orthorhombic NaCa₂MoF₈ [Cmmm, No. 65]; r2SCAN+U; n-type DOS effective mass: 0.44 m0; conduction band effective density of states Nc at 300 K: 7.4e+18 cm⁻³; E(next same-spin CB) − E(lowest CB): 0.16 eV; spin splitting between the conduction band edges: 0.05 eV; hole effective mass mh*: 34 m0; hole DOS mass mdh: 21 m0
tetragonal Be₂GeSiN₄ [I4̄, No. 82]; r2SCAN; n-type DOS effective mass: 0.65 m0; conduction band effective density of states Nc at 300 K: 1.3e+19 cm⁻³; ΔE to next CB: 0.00 eV; hole effective mass mh*: 0.93 m0; hole DOS mass mdh: 2.7 m0; effective density of states in the valence band at 300 K: 1.1e+20 cm⁻³
trigonal BaMgZn₂Br₈ [P3̄, No. 147]; r2SCAN+rVV10; n-type DOS effective mass: 0.31 m0; conduction band effective density of states Nc at 300 K: 4.3e+18 cm⁻³; ΔE to next CB: 0.87 eV; hole effective mass mh*: 2.2 m0; hole DOS mass mdh: 5.4 m0; effective density of states in the valence band at 300 K: 3.2e+20 cm⁻³
hexagonal KLiCdH₄ [P6₃, No. 173]; r2SCAN; n-type DOS effective mass: 4.9 m0; conduction band effective density of states Nc at 300 K: 2.7e+20 cm⁻³; ΔE to next CB: 0.42 eV; hole effective mass mh*: 2.1 m0; hole DOS mass mdh: 4.5 m0; effective density of states in the valence band at 300 K: 2.4e+20 cm⁻³
monoclinic Rb₂TlAs [P2₁/m, No. 11]; r2SCAN+rVV10; n-type DOS effective mass: 0.75 m0; conduction band effective density of states Nc at 300 K: 1.6e+19 cm⁻³; ΔE to next CB: 0.32 eV; hole effective mass mh*: 1.6 m0; hole DOS mass mdh: 3.8 m0; effective density of states in the valence band at 300 K: 1.9e+20 cm⁻³
tetragonal CaAg₅F₈ [I4̄, No. 82]; r2SCAN; n-type DOS effective mass: 9.8 m0; conduction band effective density of states Nc at 300 K: 7.7e+20 cm⁻³; E(next same-spin CB) − E(lowest CB): 1.12 eV; spin splitting between the conduction band edges: 1.17 eV; hole effective mass mh*: 10 m0; hole DOS mass mdh: 7.7 m0
tetragonal CmOCl [P4/nmm, No. 129]; r2SCAN; n-type DOS effective mass: 2.0 m0; conduction band effective density of states Nc at 300 K: 7.2e+19 cm⁻³; E(next same-spin CB) − E(lowest CB): 0.24 eV; hole effective mass mh*: 3.1 m0; hole DOS mass mdh: 5.4 m0; effective density of states in the valence band at 300 K: 3.2e+20 cm⁻³
orthorhombic PdS₂O₅ [Cmcm, No. 63]; r2SCAN+rVV10; n-type DOS effective mass: 4.2 m0; conduction band effective density of states Nc at 300 K: 2.1e+20 cm⁻³; ΔE to next CB: 0.96 eV; hole effective mass mh*: 1.3 m0; hole DOS mass mdh: 6.2 m0; effective density of states in the valence band at 300 K: 3.9e+20 cm⁻³
KV3O8 [P21/m]; r2SCAN; n-type DOS effective mass: 4.5 m0; conduction band effective density of states Nc at 300 K: 2.4e+20 cm⁻³; ΔE to next CB: 0.31 eV; hole effective mass mh*: 7.6 m0; hole DOS mass mdh: 7.2 m0; effective density of states in the valence band at 300 K: 4.8e+20 cm⁻³
monoclinic Li₂Mg₃NpS₆ [C2/m, No. 12]; r2SCAN; n-type DOS effective mass: 9.9 m0; conduction band effective density of states Nc at 300 K: 7.8e+20 cm⁻³; E(next same-spin CB) − E(lowest CB): 0.00 eV; hole effective mass mh*: 6.7 m0; hole DOS mass mdh: 6.3 m0; effective density of states in the valence band at 300 K: 3.9e+20 cm⁻³
α-V₂O₅; r2SCAN+rVV10; n-type DOS effective mass: 3.1 m0; conduction band effective density of states Nc at 300 K: 1.4e+20 cm⁻³; ΔE to next CB: 0.00 eV; hole effective mass mh*: 2.6 m0; hole DOS mass mdh: 5.5 m0; effective density of states in the valence band at 300 K: 3.2e+20 cm⁻³
monoclinic C₄H₆Mn₂O₆ [P2₁/c, No. 14]; r2SCAN+U+rVV10; n-type DOS effective mass: 2.7 m0; conduction band effective density of states Nc at 300 K: 1.1e+20 cm⁻³; E(next same-spin CB) − E(lowest CB): 0.13 eV; hole effective mass mh*: 7.2 m0; hole DOS mass mdh: 7.1 m0; effective density of states in the valence band at 300 K: 4.8e+20 cm⁻³
BaPbHgO2I2 [Cm]; r2SCAN+rVV10; n-type DOS effective mass: 1.2 m0; conduction band effective density of states Nc at 300 K: 3.1e+19 cm⁻³; ΔE to next CB: 0.99 eV; hole effective mass mh*: 1.3 m0; hole DOS mass mdh: 4.3 m0; effective density of states in the valence band at 300 K: 2.3e+20 cm⁻³
trigonal Cs₃AcV₂O₈ [P3̄m1, No. 164]; r2SCAN; n-type DOS effective mass: 2.3 m0; conduction band effective density of states Nc at 300 K: 8.7e+19 cm⁻³; ΔE to next CB: 0.00 eV; hole effective mass mh*: 8.8 m0; hole DOS mass mdh: 21 m0; effective density of states in the valence band at 300 K: 2.4e+21 cm⁻³
monoclinic Ba₂As₂Te₅ [P2₁, No. 4]; r2SCAN+rVV10; n-type DOS effective mass: 0.79 m0; conduction band effective density of states Nc at 300 K: 1.8e+19 cm⁻³; ΔE to next CB: 0.00 eV; hole effective mass mh*: 1.1 m0; hole DOS mass mdh: 2.0 m0; effective density of states in the valence band at 300 K: 6.9e+19 cm⁻³
rhombohedral Ca₃PbCl₈ [R3̄m, No. 166]; r2SCAN+rVV10; n-type DOS effective mass: 2.8 m0; conduction band effective density of states Nc at 300 K: 1.2e+20 cm⁻³; ΔE to next CB: 0.56 eV; hole effective mass mh*: 2.2 m0; hole DOS mass mdh: 7.0 m0; effective density of states in the valence band at 300 K: 4.7e+20 cm⁻³
trigonal KNaSeO₃ [P3̄m1, No. 164]; r2SCAN; n-type DOS effective mass: 1.9 m0; conduction band effective density of states Nc at 300 K: 6.4e+19 cm⁻³; ΔE to next CB: 0.91 eV; hole effective mass mh*: 6.4 m0; hole DOS mass mdh: 13 m0; effective density of states in the valence band at 300 K: 1.2e+21 cm⁻³
hexagonal LiFeAlH₆ [P6₃, No. 173]; r2SCAN; n-type DOS effective mass: 1.5 m0; conduction band effective density of states Nc at 300 K: 4.6e+19 cm⁻³; ΔE to next CB: 0.90 eV; hole effective mass mh*: 7.3 m0; hole DOS mass mdh: 9.8 m0; effective density of states in the valence band at 300 K: 7.7e+20 cm⁻³
monoclinic BaGaF₅ [C2/c, No. 15]; r2SCAN; n-type DOS effective mass: 0.58 m0; conduction band effective density of states Nc at 300 K: 1.1e+19 cm⁻³; ΔE to next CB: 1.96 eV; hole effective mass mh*: 7.4 m0; hole DOS mass mdh: 7.5 m0; effective density of states in the valence band at 300 K: 5.1e+20 cm⁻³
monoclinic Ca₄BiI₅ [C2/m, No. 12]; r2SCAN+rVV10; n-type DOS effective mass: 0.70 m0; conduction band effective density of states Nc at 300 K: 1.5e+19 cm⁻³; ΔE to next CB: 0.55 eV; hole effective mass mh*: 0.68 m0; hole DOS mass mdh: 1.5 m0; effective density of states in the valence band at 300 K: 4.8e+19 cm⁻³
trigonal Ca₁₀(PO₄)₆S [P3̄, No. 147]; r2SCAN; n-type DOS effective mass: 0.96 m0; conduction band effective density of states Nc at 300 K: 2.4e+19 cm⁻³; ΔE to next CB: 1.28 eV; hole effective mass mh*: 18 m0; hole DOS mass mdh: 17 m0; effective density of states in the valence band at 300 K: 1.7e+21 cm⁻³
Al2Se2BrCl [Cm]; r2SCAN+rVV10; n-type DOS effective mass: 1.8 m0; conduction band effective density of states Nc at 300 K: 5.9e+19 cm⁻³; ΔE to next CB: 0.46 eV; hole effective mass mh*: 1.8 m0; hole DOS mass mdh: 2.9 m0; effective density of states in the valence band at 300 K: 1.2e+20 cm⁻³
monoclinic Tl₃YU₂Te₆ [C2/m, No. 12]; r2SCAN+rVV10; n-type DOS effective mass: 2.1 m0; conduction band effective density of states Nc at 300 K: 7.4e+19 cm⁻³; E(next same-spin CB) − E(lowest CB): 0.00 eV; hole effective mass mh*: 17 m0; hole DOS mass mdh: 9.0 m0; effective density of states in the valence band at 300 K: 6.8e+20 cm⁻³
monoclinic RbLiGeBr₄ [P2₁/m, No. 11]; r2SCAN+rVV10; n-type DOS effective mass: 2.0 m0; conduction band effective density of states Nc at 300 K: 6.9e+19 cm⁻³; ΔE to next CB: 0.01 eV; hole effective mass mh*: 2.6 m0; hole DOS mass mdh: 2.6 m0; effective density of states in the valence band at 300 K: 1.1e+20 cm⁻³
triclinic C₁₃H₁₇N₃O₄ [P1̄, No. 2]; r2SCAN+rVV10; n-type DOS effective mass: 13 m0; conduction band effective density of states Nc at 300 K: 1.2e+21 cm⁻³; ΔE to next CB: 0.44 eV; hole effective mass mh*: 7.0 m0; hole DOS mass mdh: 7.7 m0; effective density of states in the valence band at 300 K: 5.4e+20 cm⁻³
monoclinic MgAl₆O₁₀ [Cm, No. 8]; r2SCAN; n-type DOS effective mass: 0.52 m0; conduction band effective density of states Nc at 300 K: 9.4e+18 cm⁻³; ΔE to next CB: 0.33 eV; hole effective mass mh*: 3.9 m0; hole DOS mass mdh: 4.6 m0; effective density of states in the valence band at 300 K: 2.5e+20 cm⁻³
rhombohedral K₇BaLu₂B₁₅O₃₀ [R32, No. 155]; r2SCAN; n-type DOS effective mass: 0.63 m0; conduction band effective density of states Nc at 300 K: 1.3e+19 cm⁻³; ΔE to next CB: 0.94 eV; hole effective mass mh*: 5.0 m0; hole DOS mass mdh: 10 m0; effective density of states in the valence band at 300 K: 8e+20 cm⁻³
monoclinic Tl₂PuCl₆ [C2/m, No. 12]; r2SCAN+rVV10; n-type DOS effective mass: 7.7 m0; conduction band effective density of states Nc at 300 K: 5.4e+20 cm⁻³; E(next same-spin CB) − E(lowest CB): 0.25 eV; spin splitting between the conduction band edges: 1.04 eV; hole effective mass mh*: 11 m0; hole DOS mass mdh: 7.3 m0
cubic RbLi₃Pa₄O₁₂ [Im3̄, No. 204]; r2SCAN; n-type DOS effective mass: 4.5 m0; conduction band effective density of states Nc at 300 K: 2.4e+20 cm⁻³; ΔE to next CB: 0.14 eV; hole effective mass mh*: 3.5 m0; hole DOS mass mdh: 10 m0; effective density of states in the valence band at 300 K: 8.3e+20 cm⁻³
rhombohedral Sr₂Pd₃O₈ [R3̄m, No. 166]; r2SCAN; n-type DOS effective mass: 7.9 m0; conduction band effective density of states Nc at 300 K: 5.6e+20 cm⁻³; ΔE to next CB: 0.31 eV; hole effective mass mh*: 2.7 m0; hole DOS mass mdh: 2.9 m0; effective density of states in the valence band at 300 K: 1.2e+20 cm⁻³
monoclinic Rb₆Sn₅I₆F₁₀ [C2/m, No. 12]; r2SCAN+rVV10; n-type DOS effective mass: 2.0 m0; conduction band effective density of states Nc at 300 K: 7.2e+19 cm⁻³; ΔE to next CB: 0.75 eV; hole effective mass mh*: 0.60 m0; hole DOS mass mdh: 2.3 m0; effective density of states in the valence band at 300 K: 8.9e+19 cm⁻³
monoclinic YTa₃N₆ [P2₁/m, No. 11]; r2SCAN; n-type DOS effective mass: 1.2 m0; conduction band effective density of states Nc at 300 K: 3.2e+19 cm⁻³; ΔE to next CB: 0.57 eV; hole effective mass mh*: 0.79 m0; hole DOS mass mdh: 1.3 m0; effective density of states in the valence band at 300 K: 3.6e+19 cm⁻³